First-principles data

NdK2P5O15 in Cc
functional: r²SCAN
remark: signs depend on the cell's orientation
d11 coefficient: -4.9 pC/N
d12 coefficient: 2.4 pC/N
d13 coefficient: 2.4 pC/N
d15 coefficient: -0.8 pC/N
d24 coefficient: 1.6 pC/N
d26 coefficient: 3.3 pC/N

LaCuFeO6 in P1
functional: r2SCAN+U and HSE06
remark: signs depend on the cell's orientation
d21 coefficient: -3.2 pC/N
d22 coefficient: -2.9 pC/N
d23 coefficient: 1.5 pC/N
d24 coefficient: -14.5 pC/N
d25 coefficient: 9.7 pC/N
d26 coefficient: 2.6 pC/N

V4TiCoO12 in C2
functional: r2SCAN+U and HSE06
remark: signs depend on the cell's orientation
d34 coefficient: 4.4 pC/N
d36 coefficient: 3.9 pC/N

MnScInF6 in P312
functional: r2SCAN+U and HSE06
remark: signs depend on the cell's orientation
d14 coefficient: 0.1 pC/N
d22 coefficient: 6.7 pC/N

SnAg2BaS4 in I222
functional: r²SCAN
remark: signs depend on the cell's orientation
d14 coefficient: 1.7 pC/N
d25 coefficient: -6.6 pC/N
d36 coefficient: -1.7 pC/N

InZn3AgS5 in P1
functional: r²SCAN
remark: signs depend on the cell's orientation
d31 coefficient: 0.3 pC/N
d32 coefficient: -0.2 pC/N
d33 coefficient: -0.1 pC/N
d34 coefficient: 0.2 pC/N
d35 coefficient: -6.3 pC/N
d36 coefficient: -0.1 pC/N

ordered Sn0.5Ge0.5Se in Pmc21
functional: r2SCAN+rVV10 and r2SCAN
remark: signs depend on the cell's orientation
d15 coefficient: -3.6 pC/N
d24 coefficient: -6.1 pC/N
d31 coefficient: -1.0 pC/N
d32 coefficient: -3.8 pC/N
d33 coefficient: -14.3 pC/N

FeSb3P6O24 in R3
functional: r2SCAN+U and HSE06
remark: signs depend on the cell's orientation
d11 coefficient: 0.2 pC/N
d14 coefficient: 1.0 pC/N
d15 coefficient: -0.9 pC/N
d22 coefficient: -0.1 pC/N
d31 coefficient: 0.1 pC/N
d33 coefficient: -0.7 pC/N

TiFeSbO6 in P42nm
functional: r2SCAN+U and HSE06
remark: signs depend on the cell's orientation
d15 coefficient: -2.5 pC/N
d31 coefficient: -1.1 pC/N
d33 coefficient: 0.6 pC/N

chalcopyrite ZnSiAs2 in I-42d
functional: r²SCAN
remark: signs depend on the cell's orientation
d14 coefficient: -0.9 pC/N
d36 coefficient: -2.6 pC/N

Al5Sb3Te3 in Pmm2
functional: r2SCAN+rVV10 and r2SCAN
remark: signs depend on the cell's orientation
d15 coefficient: -3.2 pC/N
d24 coefficient: -4.2 pC/N
d31 coefficient: -0.9 pC/N
d32 coefficient: -0.3 pC/N
d33 coefficient: -0.3 pC/N

Ga8O18B4 in Cm
functional: r²SCAN
remark: signs depend on the cell's orientation
d31 coefficient: 0.4 pC/N
d32 coefficient: 0.0 pC/N
d33 coefficient: -0.9 pC/N
d35 coefficient: 3.1 pC/N

ordered Mg0.5Cd0.5SiP2 in I-4
functional: r²SCAN
remark: signs depend on the cell's orientation
d14 coefficient: 2.8 pC/N
d15 coefficient: 0.6 pC/N
d31 coefficient: 0.9 pC/N
d36 coefficient: 2.7 pC/N

Ga3Li4Si3O12Br in P-43n
functional: r²SCAN
remark: signs depend on the cell's orientation
d14 coefficient: 4.3 pC/N

RhSF in P3m1
functional: r2SCAN+rVV10 and r2SCAN
remark: signs depend on the cell's orientation
d15 coefficient: 4.9 pC/N
d22 coefficient: 0.2 pC/N
d31 coefficient: -1.8 pC/N
d33 coefficient: -3.7 pC/N

BeMgS2 in Cm
functional: r²SCAN
remark: signs depend on the cell's orientation
d31 coefficient: -0.2 pC/N
d32 coefficient: 0.1 pC/N
d33 coefficient: -0.1 pC/N
d35 coefficient: -1.9 pC/N

Cu2WS4 in P-42m
functional: r2SCAN+rVV10 and r2SCAN
remark: signs depend on the cell's orientation
d14 coefficient: 3.2 pC/N
d36 coefficient: 3.7 pC/N

In2AgPSe2 in I-4m2
functional: r2SCAN+rVV10 and r2SCAN
remark: signs depend on the cell's orientation
d15 coefficient: 11.2 pC/N
d31 coefficient: 3.1 pC/N

ordered W0.75Mo0.25Te2 in P-6m2
functional: r2SCAN+rVV10 and r2SCAN
remark: signs depend on the cell's orientation
d22 coefficient: -0.4 pC/N

half-Heusler SnPtZr
functional: r²SCAN
remark: signs depend on the cell's orientation
d14 coefficient: -0.2 pC/N

CdCu2GeSe3S in Cm
functional: r²SCAN
remark: signs depend on the cell's orientation
d11 coefficient: -0.3 pC/N
d12 coefficient: 0.1 pC/N
d13 coefficient: 0.3 pC/N
d15 coefficient: -3.2 pC/N
d24 coefficient: 4.5 pC/N
d26 coefficient: 1.8 pC/N

La3Ga5SiO14 in P3
functional: r²SCAN
remark: signs depend on the cell's orientation
d11 coefficient: -3.4 pC/N
d14 coefficient: 4.1 pC/N
d15 coefficient: 9.5 pC/N
d22 coefficient: 11.0 pC/N
d31 coefficient: 16.6 pC/N
d33 coefficient: 7.4 pC/N

InIr2Nb2Sb in I-42d
functional: r²SCAN
remark: signs depend on the cell's orientation
d14 coefficient: 12.5 pC/N
d36 coefficient: 12.9 pC/N

Mg2BiSbO6 in R3
functional: r²SCAN
remark: signs depend on the cell's orientation
d11 coefficient: -0.9 pC/N
d14 coefficient: 3.1 pC/N
d15 coefficient: -4.6 pC/N
d22 coefficient: -1.9 pC/N
d31 coefficient: 1.8 pC/N
d33 coefficient: -1.5 pC/N

Ca4GdO(BO3)3 (gadolinium calcium oxyborate) in Cm
functional: r2SCAN and HSE06
remark: signs depend on the cell's orientation
d11 coefficient: 1.9 pC/N
d12 coefficient: 3.2 pC/N
d13 coefficient: -3.5 pC/N
d15 coefficient: 6.1 pC/N
d24 coefficient: 7.9 pC/N
d26 coefficient: 12.0 pC/N

Cu2SiSeS2 in Imm2
functional: r²SCAN
remark: signs depend on the cell's orientation
d15 coefficient: 2.3 pC/N
d24 coefficient: 0.2 pC/N
d31 coefficient: 0.7 pC/N
d32 coefficient: 0.1 pC/N
d33 coefficient: -0.9 pC/N

Ga2ZnSeS3 in P1
functional: r²SCAN
remark: signs depend on the cell's orientation
d11 coefficient: 0.5 pC/N
d12 coefficient: -0.1 pC/N
d13 coefficient: -0.1 pC/N
d14 coefficient: -2.0 pC/N
d15 coefficient: -0.8 pC/N
d16 coefficient: 0.3 pC/N

GeO (germanium(II) oxide) in Pmn21
functional: r2SCAN+rVV10 and r2SCAN
remark: signs depend on the cell's orientation
d15 coefficient: 10.9 pC/N
d24 coefficient: -4.8 pC/N
d31 coefficient: 5.8 pC/N
d32 coefficient: -1.1 pC/N
d33 coefficient: -1.6 pC/N

NH4NaMnP2O7·3H2O in Cc
functional: r2SCAN+U and HSE06
remark: signs depend on the cell's orientation
d11 coefficient: -1.5 pC/N
d12 coefficient: 1.3 pC/N
d13 coefficient: 0.5 pC/N
d15 coefficient: 0.9 pC/N
d24 coefficient: -1.8 pC/N
d26 coefficient: -3.0 pC/N

WSe2 (tungsten diselenide) in P63mc
functional: r2SCAN+rVV10 and r2SCAN
remark: signs depend on the cell's orientation
d15 coefficient: -1.1 pC/N
d31 coefficient: 0.0 pC/N
d33 coefficient: -0.9 pC/N

Cu2CdSiTe2S2 in Fmm2
functional: r²SCAN
remark: signs depend on the cell's orientation
d15 coefficient: -5.4 pC/N
d24 coefficient: 6.4 pC/N
d31 coefficient: -2.4 pC/N
d32 coefficient: -0.4 pC/N
d33 coefficient: 4.4 pC/N

ordered SnSe0.5S1.5 in Pm
functional: r2SCAN+rVV10 and r2SCAN
remark: signs depend on the cell's orientation
d31 coefficient: 0.0 pC/N
d32 coefficient: 0.8 pC/N
d33 coefficient: -0.8 pC/N
d35 coefficient: 3.2 pC/N